DFT results

Formula; Space group; Functional; Maximum e31,f [C/m²]; Maximum energy harvesting figure of merit [GPa]
SeS; C2; r2SCAN+rVV10 and r2SCAN; 0.31; 1.7
SnMgAg2Se4; I-4; r2SCAN+rVV10 and r2SCAN; 0.39; 1.7
LiBF4; P3121; r2SCAN; 0.16; 0.76
InBi3Se6; Cmc21; r2SCAN+rVV10 and r2SCAN; 3.42; 8.4
BiLa2O5; C2; r2SCAN; 0.52; 2.2
BaS3O9; P21; r2SCAN; 0.13; 0.33
Ag3PO4; R3c; r2SCAN; 0.76; 4.5
AlPO4; C2; r2SCAN; 0.04; 0.06